At the r2SCAN+rVV10 level, β-KrF2 [P42/mnm] (at 1 GPa) (remark: doubtful) shows a relative change in volume ΔV/V_0 of -4.825 %.
At the r²SCAN level, Ag2 Mg1 S4 Si1 [I-42m] (at 1 GPa) shows a relative change in volume ΔV/V_0 of -1.501 %.
At the HSE level, Al1 Bi1 F6 [R-3] (at 16 GPa) shows a relative change in volume ΔV/V_0 of -29.15 %.
At the HSE level, Se3 Sr2 [I41md] (at 2 GPa) shows a relative change in volume ΔV/V_0 of -4.880 %.
According to r²SCAN, I1 Li1 O3 [P63] (at 2.5 GPa) has a relative change in volume ΔV/V_0 of -5.667 %.
At the r²SCAN level, TlSe-type InGaTe2 [I4/mcm] (at 1 GPa) shows a relative change in volume ΔV/V_0 of -4.009 %.
According to HSE, Au1 Ga1 O2 [R-3m] (at 20 GPa) has a relative change in volume ΔV/V_0 of -9.007 %.
At the r²SCAN level, Si5Ge3Sn2 [R3m] (at 1 GPa) shows a relative change in volume ΔV/V_0 of -1.339 %.